Computed values

crystal  space group  case  experiment  method  remark  calculated bandgap [eV]
CsKPdO2  C2/m  -  -  HSE06  -  3.10
WRu  Pm-3m  cell parameters taken from TiRu  unstrained WRu (phase not stated): band gap 0 eV (a metal, no gap)  v2-sregTM  -  0.00
strontium hexafluorogermanate (SrGeF6)  Fm-3m  -  -  HSE06  -  8.68
InGa3PSb3  P3m1  -  -  r2SCAN  -  0.00
Ir4Pd2In5Ga  I4/mmm  -  -  AM05  -  0.00
GaAl3P3Sb  Amm2  -  -  HSE06  -  1.01
Li2PtAl  F-43m  -  -  optPBE-vdW  -  0.00
monoclinic digallium triselenide  -  -0.8% isotropic strain within the (001) plane  unstrained Ga2Se3 (β, Cc): band gap 1.98 eV (300 K, indirect, optical absorption)  DD-r2SCANH  -  2.45
LaYGa2Ge2  P-3m1  -  -  HSEsol  -  0.00
ordered Cs0.75K0.25Au  Pm-3m  cell parameters taken from Cs3RbAu4  -  B3PW91  -  2.74
ordered Sn0.5Ge0.5Te  Cm  -  -  r2SCAN  -  0.57
NiSn  P63/mmc  cell parameters taken from PtSn  -  r2SCAN  -  0.00
ecandrewsite (zinc metatitanate)  -  -  band gap 3.1 eV  HSE06  -  4.86
CaNi2P2  Fmmm  cell parameters taken from SmNi2P2  -  PBEsol+DMFT  -  0.00
SrMg6Y  P4/mmm  -  -  HSE06  -  0.00
Ca4BiSeSI  I-4m2  -  -  HISS+SOC  -  1.57
ordered Hg0.5Zn0.5Te  P-4m2  -3% isotropic strain within the (001) plane  -  GW (G0W0@r2SCAN)  -  0.79
V2CAl  R-3m  on the lattice of V2CSn  unstrained V2CAl (MAX phase): band gap 0 eV (metallic, no gap)  LDA  -  0.00
SrZn2F6  P-31m  +2% uniaxial strain along [1-100], other dimensions held  -  PBEsol  -  4.55
LiH2I  P21/m  -  -  r2SCAN+D4  -  5.29
HfRh2Fe  P4/mmm  -  -  r2SCAN  not the ground state  0.00
YScIn2N4  Pmm2  ε = -3% along [001], all other strain components zero  -  GW (G0W0@HSE06)  -  2.77
LiYPdSn  F-43m  -  -  HSE06  -  0.47
HfNbGe2  Imm2  cell parameters taken from HfMoGe2  -  PBEsol  -  0.00